According to PW91, FeCoPtNi (Pmmm) has a D(E) averaged from about 0.2 eV below to about 0.2 eV above EF of 0.693 states/eV per atom, an avg. Fermi velocity vF of 3.436 10⁵ m/s, a spin polarisation in the vicinity of the Fermi level of -47.06 % and a largest atomic spin magnetic moment of 2.932 Bohr magnetons. According to r2SCAN meta-GGA, MgZnO₂ (P3m1) (remark: doubtful: it includes the strain energy of another functional's geometry) has an energy per atom referenced to the Cm structure of 0.62 meV per atom. At the DFT (PBE) level, GaAl₃O₆ (Cm) shows a V/N of 10 A^3/atom. According to MACE-MPA-0 (machine-learned potential), TaNbO₅ (Cm) has a ΔEf of -2.9 eV/atom. At the DFT (PBE) level, Fe₃Sn (Fm3̄m) shows a ΔEf of 0.1 eV/atom. At the DFT-LDA level, CoPd₂NiGe₄ (Pm) (-0.75% uniaxial deformation along [001]) shows a D(E) averaged from about 0.2 eV below to about 0.2 eV above EF of 0.315 states/eV per atom, a strain energy of 0.317 meV per atom and a tension-positive uniaxial stress of -0.976 GPa. At the HSE06 hybrid DFT level, cuprite (cuprous oxide) shows a calculated minimum direct band gap of 2.099 eV. In the lab, it shows a band gap of 2.2 eV (0 K). According to DFT (PBEsol), Cu10Hg2Sb4S13 (I-42m) (+2% biaxial strain in the (001) plane) has a lattice parameter a of 10.49 Å, a lattice constant c of 10.39 Å, a crystallographic density Dx of 5.637 g/cm3, a mean nearest-neighbour distance of 2.311 Å, a minimum distance from Cu to its nearest neighbors of 2.244 Å and a d_max from Cu to its first coordination shell of 2.302 Å. According to PBEsol0, In8SeSTe6 (Cmm2) (at 3 GPa) (remark: doubtful: the step to a band edge, which was taken from another method's bands, may not hold here) has a calculated minimum direct band gap of 0.981 eV. At the MACE-MPA-0 (machine-learned potential) level, Ba2InTaO6 (P4/mmm) (remark: without LO-TO splitting) shows a maximum zone-center phonon frequency (no LO-TO splitting) of 729 cm-1. At the DFT (PBE) level, hexagonal Laves phase NbFe₂ shows a total magnetic moment per atom of 0.7 μB per atom. According to optB88-vdW, AuCu3-type YSn₃ (-2.4% uniaxial deformation along [111]) (remark: without LO-TO splitting) has a maximum zone-center phonon frequency (no LO-TO splitting) of 141 cm-1. According to DFT-LDA, InSbSe2Te (R3m) has an elastic constant C33 of 46.57 GPa and an elastic constant C44 of 11.06 GPa. At the DFT (PBEsol) level, rubidium aluminate (Fd3̄m) (same cell size and shape as KAlO₂) shows a mean nearest-neighbour distance of 2.131 Å and a mean bond length between the Rb site and its 20 nearest neighbours of 3.380 Å. According to HSE06 hybrid DFT, GeSiO₄ (P4̄2₁m) has a calculated band gap of 4.9 eV. According to DFT (PBEsol), SnSiO4 (Cmmm) (+1% biaxial strain in the (010) plane) has an effective mass of electrons of 0.25 mₑ. According to DFT (PBE), SnGeSi₄ (P3m1) has a calculated minimum direct band gap of 0.229 eV. At the MACE-MPA-0 (machine-learned potential) level, CrWN₂ (P6̄m2) shows a V/N of 9 A^3/atom. According to DFT (PBEsol), BaCaTi₂O₆ (P4/mmm) (+2% uniaxial deformation along [001]) has a lattice parameter a of 5.514 Å, a lattice constant c of 3.981 Å, a crystallographic density Dx of 5.064 g/cm3, a mean nearest-neighbour distance of 2.119 Å, a minimum distance from Ti to its nearest neighbors of 1.950 Å and a d_max from Ti to its first coordination shell of 1.990 Å. At the DFT-LDA level, VCoNiSi₃ (R3m) shows a calculated band gap of 0.0 eV. According to DFT-LDA, hafnium diselenide (P6₃/mmc) (remark: without LO-TO splitting) has a maximum zone-center phonon frequency (no LO-TO splitting) of 231 cm-1. At the DFT (PBEsol) level, alpha-ytterbium dihydride shows an εs of 9. According to DFT (PBE), Y₅ScTa₂O₁₄ (C2/m) (remark: doubtful) has an effective mass of electrons of 2.32 mₑ. At the LAK level, La₂Mn₂I (P6̄m2) shows a D(E) averaged from about 0.2 eV below to about 0.2 eV above EF of 0.506 states/eV per atom.